crystal & system & functional & remark & lower limit of log10 of the uptake-rate ratio Mo(110)/Si3N4 at 350 °C & orders of magnitude by which uptake on Mo(110) is faster than on Si3N4 at 350 °C, upper limit \\
\hline
Mo(110) (bare) against a-Si3N4 terminated by NH2 at 4.3 per nm² and NH at 4.3 per nm² & initial uptake of bis(acetylacetonato)dioxomolybdenum after the inhibitor aniline (100 Pa; a full layer wherever it stays), 10 Pa precursor partial pressure & transition-state theory on rev-vdW-DF2//r2SCAN+rVV10 (no better than guessing on published processes) & this method missed its lab check on sticking probabilities; first steps on ideal surfaces, not a film's selectivity; one patch of a glass that a learned potential made; the limits are for a further step that takes 1 s or no time; the slab has a lower form; this approach missed its lab check on selectivity; uptake on Mo(110) is rough; uptake on Si3N4 may be too low & -6.2 & -4.9 \\